DFT results

Within PBEsol, YAuSnS3 (Cmcm) (-0.75% biaxial strain in the (001) plane) is found to have a hole effective mass (harmonic mean over directions) of 0.334 mₑ, an energy difference ΔE with respect to the unstrained lattice of 0.758 meV/atom and a direction-averaged in-plane stress σ_ip (positive for tension) of -0.638 GPa.

Within HSE06+D3, C7H3F2As (P2_1/m, No. 11) (remark: doubtful) is found to have a hole effective mass (harmonic mean over directions) of 3.016 mₑ.

Cs4Ag2PAs (Amm2, No. 38) (biaxially strained by +0.8% in the (100) plane) was studied in r2SCAN, where its hole effective mass (harmonic mean over directions) equals 1.225 mₑ, its energy difference ΔE with respect to the unstrained lattice equals 0.415 meV/atom and its direction-averaged in-plane stress σ_ip (positive for tension) equals 0.259 GPa.

Tl3ClBr2 (P-3m1, No. 164) was studied in r2SCAN (remark: doubtful), where its hole effective mass (harmonic mean over directions) equals 0.443 mₑ.